* Sc(H2PO4)3 (space group R3c): r2SCAN electron effective mass 6.60 m_e
* TlCuHfSe3 (space group Cmcm): r2SCAN per-atom electron population of the occupied Tl(6s) states 1.9, barycentre of the filled part of the Tl 6s band referenced to the valence band edge E_v -5.21 eV, per-atom electron population of the occupied Tl(6p) states 0.9, per-atom electron population of the occupied Cu(3d) states 9.7, barycentre of the filled part of the Cu 3d band referenced to the valence band edge E_v -2.51 eV, per-atom electron population of the occupied Hf(5d) states 2.7
* Rb3Y3NpS8 (space group R-3m): r2SCAN+rVV10 ΔH_f -2.10 eV/atom
* RhCu3Ga3 (space group P63/m): r2SCAN reflectance at 450 nm 51 %, reflectance at 550 nm 47 %, reflectance at 633 nm 55 %, reflectance at 650 nm 56 %
* La2Ir5Ga2 (space group R-3m): r2SCAN plasma frequency ω_p 2.42 eV, Fermi-surface rms average of v_F 2.68 ×10⁵ m/s, ρλ 25.7 ×10⁻¹⁶ Ω m², smallest principal plasma frequency 2.27 eV, maximum plasma energy ħω_p 2.69 eV, ρ × λ (best axis) 21.9 ×10⁻¹⁶ Ω m²
* SrLa2Co3O9 (space group P-1): r2SCAN+U Sr-4d N(E_F) per eV per Sr atom 0.002, La-5d N(E_F) per eV per La atom 0.002, La-4f N(E_F) per eV per La atom 0.001, Co-3d N(E_F) per eV per Co atom 0.12, O-2p N(E_F) per eV per O atom 0.075
* MgBeTe2 (space group P-4m2): r2SCAN+rVV10 hole effective mass in the ab plane 0.49 m_e, c-axis hole effective mass 0.91 m_e
* Na6BeO4 (space group P63mc): r2SCAN ΔH_f -1.66 eV/atom